DFT results

RbGe4Nb16Te16 (space group Pm) / r2SCAN+rVV10 / magnetization M 0.0 Bohr magnetons per atom
NaHf4C18S8 (space group P3m1) / r2SCAN+rVV10 / ΔE_f -0.7 eV atom⁻¹
NaCl-type CaTe / the study of doping limits (r2SCAN+rVV10, against HSE06's band edges) / p-type pinning energy relative to the VBM -0.63 eV / n-type doping limit (E_CBM − E_F) -1.18 eV
Cu2Be3B(02-21) surface (space group R-3m) / PBEsol / workfunction 4.8 eV
Gd7Cu15AuTaO32 (space group P1) / r2SCAN+U / mass per unit volume 7.87 g/cm^3 / energy above the convex hull of competing phases 25 meV per atom
Hf10TaNbSi20As4 (space group P-1) / r2SCAN / ΔE_f -0.6 eV atom⁻¹
TiTaRu2IrGeSi (space group Cc) / r2SCAN / calculated energy band gap 0.4 eV
PbHfO3 (space group Pnma) / r2SCAN / weighted surface energy of the Wulff shape 0.86 J/m^2 / largest {hkl} Wulff area fraction 63 % / flatness of the Wulff construction 1.01 / elongation of the Wulff shape 1.01 / sphericity of the equilibrium crystal shape 0.84 / ΔE_f (5 nm particle) -2.646 eV atom⁻¹
Ba2TcO5 (space group Pnma) / r2SCAN / incompressibility 84 GPa
CoCrO3 (space group R-3) / HSE06 / calculated energy band gap 3.9 eV
BaCrO4 (space group Pnma), (210) surface, no spin / r2SCAN+U / ionization potential (IP) 7.4 eV
MoAlGe (space group Fdd2) / r2SCAN / calculated energy band gap 0.0 eV